Simulation summary

crystal & symmetry & case & theory & remark & result & experiment \\
\hline
MoPd3 & R-3m & (11-20) surface, 5.5 Å film & PBEsol & - & surface energy 2.1 J/m^2 & - \\
V4AuAsN2 & P-6m2 & (11-20) surface, 4.5 Å film & PBEsol+DMFT & - & max. long-lived d moment (PM state) 0.451 μ_B; largest instantaneous d-shell magnetic moment 1.869 μ_B; m*/m$_{band}$ 1.402 & - \\
tetragonal CePdSb$_{2}$ & P4/nmm, No. 129 & V$_{Pd}$ (q = 0) center, 32-atom cell & r²SCAN & - & average outward displacement of the defect's nearest neighbors -0.107 angstrom; largest displacement of a host atom 0.114 angstrom & - \\
orthorhombic HfPtSi & Pnma, No. 62 & Zn$_{Pt}$ center, 1 in 8 & r²SCAN & - & substitution energy E$_{sub}$ 2.3 eV & - \\
MnFe4PtNi4 & P4mm & (110) surface, 3.6 Å film & PBEsol & - & work function φ 4.8 eV & - \\
orthorhombic Sc$_{3}$NiZn$_{2}$ (010) surface & Cmmm, No. 65 & 13.7 Å film & MACE-MPA-0 (machine-learned potential) & - & surface energy 1.2 J/m^2 & - \\
rhombohedral TiTaC & R3m, No. 160 & Zr$_{Ta}$ center (site 1 of 2), 1 in 8 & r2SCAN+rVV10 & - & substitution energy E$_{sub}$ 0.0 eV & - \\
CrPt12Pd3 & P4/mmm & - & SevenNet-0 (machine-learned potential) & - & bulk modulus K 221 GPa & - \\
hexagonal CaPdO$_{3}$ & P6$_{3}$22, No. 182 & - & LDA & - & formation energy per atom -1.9 eV/atom & - \\
trigonal RuRh$_{2}$Co$_{2}$ & P3m1, No. 156 & Fe$_{Co}$ center (next to 12 Co), 6.25% Fe & r²SCAN & - & length of lattice vector a 2.657 angstrom; length of lattice vector c 20.84 angstrom; average distance from the dopant site to its 12 nearest neighbors 2.557 angstrom; per-atom volume change ΔV/V$_{0}$ 0.302 % & - \\
tetragonal NiAu$_{3}$ & P4/mmm, No. 123 & Li$_{Au}$ center (next to 12 Au), 1 in 24 & r²SCAN & - & length of lattice vector a 2.913 angstrom; length of lattice vector c 7.354 angstrom; average distance from the dopant site to its 12 nearest neighbors 2.873 angstrom; per-atom volume change ΔV/V$_{0}$ -0.763 % & - \\
tetragonal BaGeP$_{2}$ & I$\bar{4}$2d, No. 122 & Ge$_{P}$ (q = 0) center, 32-atom cell & r2SCAN+SOC & - & calculated widest gap in the density of states around E$_{F}$ 0.594 eV; calculated HOMO-LUMO energy gap ΔE$_{HL}$ 0.000 eV & - \\
tetragonal Ru$_{4}$Pt$_{2}$CoNiAl$_{8}$ & I4/mmm, No. 139 & - & PET-OMat-S (machine-learned potential) & - & polycrystalline transverse sound velocity 3.321 km s⁻¹; Debye temperature Θ$_{D}$ from the average sound velocity 463.2 K & - \\
rhombohedral Sc$_{3}$CrS$_{6}$ & R$\bar{3}$, No. 148 & - & PBEsol & - & formation energy per atom -1.6 eV/atom & - \\
tetragonal ZrPt$_{4}$Hg$_{4}$ & I4/mmm, No. 139 & - & MACE-MPA-0 (machine-learned potential) & - & Hill shear modulus 19.52 GPa; modulus of elasticity (Hill average) 55.97 GPa; stiffness matrix element C11 186.9 GPa; stiffness matrix element C12 131.1 GPa; stiffness matrix element C13 118.0 GPa; stiffness matrix element C33 160.8 GPa & - \\
tetragonal TiTa$_{2}$Nb$_{5}$ & I4/mmm, No. 139 & - & r²SCAN & - & length of lattice vector a 4.666 angstrom; length of lattice vector c 13.16 angstrom & - \\
monoclinic Cu$_{2}$Sb$_{2}$Se$_{5}$ & C2/m, No. 12 & two-dimensional crystal, 1 layer & r2SCAN+D3(BJ) & - & formation energy per atom -0.1 eV/atom & - \\
tetragonal Ni$_{5}$GaSe$_{8}$ & I$\bar{4}$m2, No. 119 & P$_{Se}$ center (next to 1 Ga and 3 Ni), 1 in 16 & PET-OMAD-S (machine-learned potential) & - & substitution energy E$_{sub}$ 0.2 eV & - \\
tetragonal HfTa$_{4}$Nb$_{5}$ (101) surface & P4/mmm, No. 123 & 9.7 Å film & PBEsol & - & surface energy 2.5 J/m^2 & - \\
tetragonal Mg$_{2}$GeSe$_{4}$ (101) surface & I$\bar{4}$2m, No. 121 & 10.5 Å film & TASK & - & calculated bandgap 2.8 eV & bulk Mg2GeSe4 (orthorhombic, Pnma): band gap = 2.02 eV (single crystal) \\
orthorhombic LaZn$_{5}$Ga$_{2}$ & Immm, No. 71 & Ge$_{Ga}$ center, 1 in 8 & HSE06 & - & substitution energy E$_{sub}$ 0.2 eV & - \\
1T-platinum disulphide & P$\bar{3}$m1, No. 164 & vanadium replacing platinum, 16.7% V & r2SCAN+D3(BJ) & - & length of lattice vector a 3.534 angstrom; average distance from the dopant site to its 6 nearest neighbors 2.402 angstrom; per-atom volume change ΔV/V$_{0}$ -1.225 % & - \\
orthorhombic ordered CdSe$_{0.5}$Te$_{0.5}$ (100) surface & Pmn2$_{1}$, No. 31 & 4.5 Å film & r2SCAN+rVV10 & - & electron affinity χ 3.5 eV & - \\
hexagonal Nb$_{3}$CN$_{2}$ & P$\bar{6}$m2, No. 187 & - & HSE06 & - & density of states N(E) averaged over approximately E$_{F}$ ± 0.4 eV 0.320 states/eV per atom & - \\
monoclinic Sb$_{2}$Se$_{3}$ (diantimony triselenide) & P2$_{1}$/m, No. 11 & P$_{Se}$ center (site 3 of 3), 1 in 24 & rSCAN & doubtful: it includes the strain energy of another functional's geometry & substitution energy E$_{sub}$ 1.2 eV & - \\
orthorhombic Pb$_{7}$HgTe$_{8}$ & Pmmm, No. 47 & - & LDA & - & calculated HOMO-LUMO energy gap ΔE$_{HL}$ 0.104 eV & - \\
Sr2CuP2O8 & C2/m & - & HSE06 & not the ground state & calculated bandgap 3.7 eV & - \\
trigonal Hg$_{3}$SeTe$_{2}$ & P3m1, No. 156 & V$_{Te}$ (q = 0) center (site 1 of 4), 36-atom cell, from the pure elements & PBEsol & doubtful: the cell, or its vacuum, may be too small for this result & E$_{f}$ 1.4 eV & - \\
orthorhombic ordered In$_{0.5}$Ga$_{0.5}$Sb & Pmn2$_{1}$, No. 31 & Al$_{In}$ center (site 2 of 2), 1 in 8 & r²SCAN & - & substitution energy E$_{sub}$ 0.0 eV & - \\
monoclinic NaO$_{2}$Cl (100) surface & C2/c, No. 15 & 11.6 Å film & HSE06 & - & mean nearest-neighbour distance 1.757 angstrom; slab thickness between the outermost nuclei 10.20 angstrom; minimum nearest-neighbour distance 1.548 angstrom & - \\
tetragonal Mg$_{4}$IrCu & P4/mmm, No. 123 & - & PBEsol & - & bulk modulus K 69 GPa & - \\
wurtz-stannite Ag$_{2}$CdSiS$_{4}$ & - & Nb$_{Ag}$ center, 1 in 8 & PBEsol+DMFT & - & max. long-lived d moment (PM state) 3.149 μ_B; largest instantaneous d-shell magnetic moment 3.324 μ_B & - \\